| crystal | system | method | remark | shortest edge of the pseudocubic cell [Å] | middle edge of the pseudocubic cell [Å] | longest edge of the pseudocubic cell [Å] |
|---|---|---|---|---|---|---|
| antipolar Pbca phase of HfO2 with Gd substituted on 12.5% of the cation sites and 3.12% of the O sites vacant for charge compensation | epitaxially strained to the (111) plane of the polar phase at +2% biaxial strain, in its own lowest-energy orientation, single Hf28Gd4O62 SQS | GGA-PBEsol | not checked against measurements | 5.098 | 5.154 | 5.263 |
| antipolar Pbca phase of ZrO2 with 6.25% Sn substitution on the cation sublattice | epitaxially strained to the (001) plane of the polar phase at 0% biaxial strain, in its own lowest-energy orientation, single Zr30Sn2O64 SQS | GGA-PBEsol | not checked against measurements | 5.023 | 5.048 | 5.263 |
| HfO2:Si,Sn (6.25 and 6.25 cat%, respectively) in the monoclinic P21/c phase | zero pressure, one Hf28Si2Sn2O64 SQS | r2SCAN+rVV10 | not checked against measurements | 5.072 | 5.086 | 5.337 |
| antipolar orthorhombic (Pbca) Hf0.5Zr0.5O2 with Ca on 6.25% of the cation sites and compensating vacancies on 3.12% of the O sites | clamped to the polar phase's (111) plane at -2% biaxial strain, in its own lowest orientation, one quasi-random Hf15Zr15Ca2O62 cell | r2SCAN+rVV10 | not checked against measurements | 4.997 | 5.083 | 5.221 |
| antipolar Pbca phase of HfO2 with Er substituted on 6.25% of the cation sites and 1.56% of the O sites vacant for charge compensation | epitaxially strained to the (001) plane of the polar phase at 0% biaxial strain, in its own lowest-energy orientation, single Hf30Er2O63 SQS | LDA | not checked against measurements | 4.991 | 5.013 | 5.193 |
| tetragonal (P42/nmc) ZrO2 with Al on 6.25% of the cation sites and Cl on 3.12% of the anion sites | stress-free, one quasi-random Zr30Al2O62Cl2 cell | LDA | not checked against measurements | 5.048 | 5.056 | 5.151 |
| vacancy-compensated La-doped Pca2₁ ZrO2, La on 6.25% of cation sites and vacancies on 1.56% of O sites | epitaxially strained to the (111) plane of the polar phase at +2% biaxial strain, in its own lowest-energy orientation, single Zr30La2O63 SQS | GGA-PBEsol | not checked against measurements | 5.119 | 5.147 | 5.324 |
| Hf0.5Zr0.5O2:Ba,W (3.12 and 3.12 cat%, respectively) in the monoclinic P21/c phase | zero pressure, one Hf15Zr15BaWO64 SQS | LDA | not checked against measurements | 5.082 | 5.183 | 5.212 |
| HfO2 in the antipolar Pbca structure, dual-substituted on the cation sublattice with 3.12% Ca and 3.12% W | zero pressure, one Hf30CaWO64 SQS | GGA-PBEsol | not checked against measurements | 4.995 | 5.052 | 5.219 |
| polar orthorhombic (Pca21) ZrO2 with La on 12.5% of the cation sites and compensating vacancies on 3.12% of the O sites | clamped to the polar phase's (111) plane at 0% biaxial strain, in its own lowest orientation, one quasi-random Zr28La4O62 cell | r2SCAN+rVV10 | not checked against measurements; the best-oriented polar phase is strongly distorted | 5.144 | 5.201 | 5.271 |
| ZrO2 (tetragonal, P42/nmc) with 3.12% of the anions replaced by Se | Zr32O62Se2 supercell, zero stress | GGA-PBEsol | not checked against measurements; the tetragonal cell is distorted, and is tetragonal only on average | 5.130 | 5.145 | 5.277 |
| Hf0.5Zr0.5O2 in the antipolar Pbca structure, dual-substituted on the cation sublattice with 3.12% Ba and 6.25% Ta | zero pressure, one Zr15Hf14Ta2BaO64 SQS | r2SCAN+rVV10 | not checked against measurements | 5.027 | 5.084 | 5.255 |
| antipolar Pbca phase of ZrO2 with Mg substituted on 6.25% of the cation sites and 3.12% of the O sites vacant for charge compensation | epitaxially strained to the (111) plane of the polar phase at +2% biaxial strain, in its own lowest-energy orientation, single Zr30Mg2O62 SQS | r2SCAN+rVV10 | not checked against measurements | 5.090 | 5.171 | 5.259 |
| polar orthorhombic (Pca21) ZrO2 with La on 6.25% of the cation sites and Ta on 6.25% of the cation sites | clamped to the polar phase's (001) plane at 0% biaxial strain, in its own lowest orientation, one quasi-random Zr28La2Ta2O64 cell | r²SCAN | not checked against measurements | 5.108 | 5.131 | 5.309 |
| vacancy-compensated Sc-doped Pca2₁ HfO2, Sc on 6.25% of cation sites and vacancies on 1.56% of O sites | epitaxially strained to the (111) plane of the polar phase at +2% biaxial strain, in its own lowest-energy orientation, single Hf30Sc2O63 SQS | LDA | not checked against measurements | 5.013 | 5.047 | 5.214 |
| holmium-doped HfO2, monoclinic P21/c polymorph, 18.8% cation-site substitution, 4.69% of O sites vacant as compensation | zero pressure, one Hf26Ho6O61 SQS | GGA-PBEsol | not checked against measurements | 5.171 | 5.198 | 5.313 |